Computed values

Within r2SCAN meta-GGA, a Ga atom (bonded to 4 O; 2.92 Å from the defect) at an O vacancy (charge +2; the missing O was bonded to 2 Ga and 1 Zn; nearest metals Zn at 2.1 Å, Ga at 2.4 Å, Zn at 2.9 Å, Ga at 2.9 Å and In at 3.1 Å) in InGaZnO4 (amorphous) (remark: not checked against measurements; a learned potential made the glass; without the cell's charged background, about 0.2 eV higher per unit of positive charge; with the core hole its sign may differ) is found to have an initial-state Ga 1s core-level shift (CLS) from the mean Ga binding energy in the defect-free film of 0.35 eV and an initial-state Ga 1s core-level binding energy shift relative to the same atom in the defect-free structure of 0.45 eV.